Ti$_{3}$Nb$_{2}$ZrGe$_{2}$Si in Amm2, No. 38 was studied in PET-MAD-S 1.6 (machine-learned potential), where its volume equals 16.8 Å³ per atom.
Zn$_{\mathrm{Cd}}$ (site 1 of 2) in HgCdSSe in Pm, No. 6 (1 out of 8) was studied in PBEsol (remark: doubtful: it includes the strain energy of another functional's geometry), where its substitution energy equals -0.20 eV.
Cd$_{\mathrm{Si}}$ in akimotoite (magnesium metasilicate) in R-3, No. 148 (1 out of 8) was studied in MACE-MPA-0 (machine-learned potential), where its substitution energy equals 8.35 eV.
Within HSE06, In$_{2}$Zn$_{3}$Ge$_{3}$N$_{8}$ in Pm, No. 6 is found to have a calculated widest gap near the Fermi level of 1.329 eV and a calculated gap between filled and empty levels of 1.329 eV.
Within PBEsol, ScAg8Zn2 in C2/m is found to have a formation energy of -0.12 eV per atom.
Mo$_{3}$Se$_{4}$Te$_{2}$ in Cm, No. 8 was studied in r2SCAN+rVV10, where its bulk modulus equals 45 GPa.
Ni substituting for P (site 3 of 4) in beta-ZnP2 in P21/c (1 in 16) was studied in HSE06 (remark: doubtful: it includes the strain energy of another functional's geometry), where its substitution energy equals 2.35 eV.
Within LDA, O$_{\mathrm{i}}$[0] in WTa$_{3}$C$_{3}$ in R3m, No. 160 (28-atom simulation cell) is found to have a density of states within about 0.4 eV of the Fermi level of 0.375 states/eV per atom.